With DFT-HSE06, we obtain for YScGe2O7 [C2, monoclinic] (-2.4% isotropic strain within the (001) plane) a calculated E_gap of 6.1 eV. With DFT-PBEsol, we obtain for GaPOTeSe2 [P1, triclinic] a calculated E_gap of 1.1 eV. With DFT-HSE06, we obtain for PdSnS3 [C2/m, monoclinic] a calculated E_gap of 2.0 eV. Calculations on ordered K0.5Na0.5CuBr2 [I222, orthorhombic] with DFT-HSE06 yield a calculated E_gap of 3.4 eV. Calculations on YCuS2 [P-421m] with DFT-PBEsol yield a calculated E_gap of 1.2 eV. With HSEsol, we obtain for ordered MgSe0.5Te0.5 [R-3m, rhombohedral] (-0.8% isotropic strain within the (0001) plane) a calculated E_gap of 1.0 eV. Calculations on BaAu2Sn2 [I4/mmm] (on the lattice of BaAu2Ga2) with DFT-r2SCAN yield a calculated E_gap of 0.0 eV. With GW (G0W0@r2SCAN), we obtain for ordered AlP0.6As0.4 [Imm2, orthorhombic] a calculated E_gap of 2.1 eV. With DFT-r2SCAN, we obtain for BaRh2GeAs [I4mm, tetragonal] (biaxially strained by +3% in the (001) plane, cell otherwise fixed) a calculated E_gap of 0.0 eV. With GW (G0W0@HSE06), we obtain for wolframite-type ScTaO4 [P2/c] (-1% uniaxial strain along [010]) a calculated E_gap of 6.5 eV. Calculations on Ti2Co3NiAl6 [I4mm, tetragonal] (P = 6 GPa) with optB86b-vdW yield a calculated E_gap of 0.0 eV. Calculations on AlAsSe3 [C2/m] with PBEsol+D3 yield a calculated E_gap of 0.6 eV. Calculations on BaRu2O6 [P-31m, trigonal] with WC yield a calculated E_gap of 0.0 eV. With MVS, we obtain for Ga5As2Sb3 [R-3m] a calculated E_gap of 0.0 eV. With DFT-PBEsol, we obtain for MnFe3Al2 [Cmmm, orthorhombic] a calculated E_gap of 0.0 eV. With PBEsol+SOC, we obtain for VPb2Br6 [C2/m, monoclinic] a calculated E_gap of 0.4 eV.